DFT results

Crystal & Space group & Method & Remark & Bulk modulus [GPa] \\
\hline
La2OSe2 & Cmc21 & PBEsol & - & 69 \\
Al6P5Sb & C2 & MACE-MPA-0+D3(BJ) (machine-learned potential) & - & 95 \\
Ca4AuZn & P4/mmm & PBEsol & - & 29 \\
FeIr4Zn & P4/mmm & MACE-MPA-0 (machine-learned potential) & not the ground state & 242 \\
Sc4SbTe3S & Cm & PET-OMat-S (machine-learned potential) & - & 50 \\
MgHgZnCdS4 & Cm & PET-OMat-S (machine-learned potential) & - & 56 \\
V3Rh2 & I4/mmm & PBEsol & - & 222 \\
NbTa8 & I4/mmm & SevenNet-l3i5 (machine-learned potential) & - & 195 \\